| Compound | Case | Functional | Remark | C_Q (e²qQ/h) of ⁷¹Ga [MHz] | Asymmetry parameter of the nuclear quadrupole interaction |
|---|---|---|---|---|---|
| amorphous InGaZnO4 of low density (5.24 g/cm³) | Ga atom (neighbours O at 1.82, 1.84 and 1.86 Å; H at 1.60 Å; nearest metal Ga at 3.09 Å; 1.6 Å from the defect) at an O vacancy holding one H (charge +1; as H on metal; the missing O was bonded to 2 In and 1 Ga; nearest metals Ga at 1.8 Å, In at 2.3 Å, In at 2.4 Å, Ga at 3.3 Å and In at 3.4 Å) | HSE06 on r²SCAN geometries | such values missed their lab check; a learned potential made the glass | 15.6 | 0.87 |